Zinc incorporated on the copper sublattice in Cu4InPd in F-43m, No. 216 (1 in every 16 substituted) was studied in hybrid DFT (HSE06), where its electronic density of states near the Fermi level (within about 0.4 eV) equals 0.273 states/eV per atom. TmH3 in P63/mmc was studied in PBEsol+SOC, where its electronic density of states near the Fermi level (within about 0.4 eV) equals 1.337 states/eV per atom, its maximum local spin moment equals 1.485 μ_B and its maximum on-site orbital magnetic moment (absolute value) equals 2.502 μ_B. A neutral iridium antisite on the tantalum site in Al3IrTa2 in P63/mmc, No. 194 (36-atom supercell) was studied in DFT-PBEsol, where its electronic density of states near the Fermi level (within about 0.4 eV) equals 0.492 states/eV per atom. Within HSEsol, Nb substituting for Ta (site 1 of 2) in TaIr3 in R-3m (1 in 12) is found to have an electronic density of states near the Fermi level (within about 0.4 eV) of 0.285 states/eV per atom. A neutral vacant nitrogen site (site 2 of 2) in CGa4N3Zr8 in P-3m1, No. 164 (48-atom supercell) was studied in hybrid DFT (HSE06), where its electronic density of states near the Fermi level (within about 0.4 eV) equals 0.325 states/eV per atom. Ta in P63/mmc was studied in r2SCAN+SOC, where its electronic density of states near the Fermi level (within about 0.4 eV) equals 0.732 states/eV per atom. Arsenic incorporated on the germanium sublattice (next to 1 Ge, 3 Rh and 5 Y) in Ge3RhY3 in P-1, No. 2 (1 in every 12 substituted) was studied in DFT (r2SCAN), where its electronic density of states near the Fermi level (within about 0.4 eV) equals 0.499 states/eV per atom. Within hybrid DFT (HSE06), Nb5Ru in P4/mmm, No. 123 is found to have an electronic density of states near the Fermi level (within about 0.4 eV) of 0.668 states/eV per atom. Indium incorporated on the zinc sublattice in As2AuLaZn in P3m1, No. 156 (1 in every 9 substituted) was studied in HSEsol (remark: doubtful), where its electronic density of states near the Fermi level (within about 0.4 eV) equals 0.164 states/eV per atom. Within DFT-PBEsol, a neutral vacant calcium site (next to 12 Al and 4 Ca) in Al8BaCa3 in P3m1, No. 156 (36-atom supercell) is found to have an electronic density of states near the Fermi level (within about 0.4 eV) of 0.509 states/eV per atom. A neutral vacant titanium site (site 1 of 2) in N2PbTi4Zn in P-6m2, No. 187 (32-atom supercell) was studied in DFT (r2SCAN), where its electronic density of states near the Fermi level (within about 0.4 eV) equals 0.568 states/eV per atom. Sc2BiS in C2/m was studied in DFT (r2SCAN), where its electronic density of states near the Fermi level (within about 0.4 eV) equals 0.489 states/eV per atom, its G_Hill equals 48.33 GPa, its Young's modulus (Voigt–Reuss–Hill average) equals 120.7 GPa, its polycrystalline Poisson's ratio ν (Hill average) equals 0.249, its longitudinal acoustic velocity (polycrystalline average) equals 4.804 km/s and its transverse elastic wave velocity in the polycrystal equals 2.779 km/s. A neutral vacant calcium site in CaPd2Sn in P63/mmc, No. 194 (32-atom supercell) was studied in DFT (r2SCAN), where its electronic density of states near the Fermi level (within about 0.4 eV) equals 0.472 states/eV per atom. CrIr8 in I4/mmm, No. 139 was studied in DFT-PBEsol, where its electronic density of states near the Fermi level (within about 0.4 eV) equals 0.851 states/eV per atom. Within HSEsol, Sn substituting for Ge (site 2 of 3) in La2Pd3ZnGe4 in C222 (1 in 12) is found to have an electronic density of states near the Fermi level (within about 0.4 eV) of 0.329 states/eV per atom. Within DFT-PBEsol, a neutral C interstitial in Al in Fm-3m (27-atom cell) (remark: doubtful: the k-mesh, or the interpolation on it, may be too coarse) is found to have an electronic density of states near the Fermi level (within about 0.4 eV) of 0.382 states/eV per atom.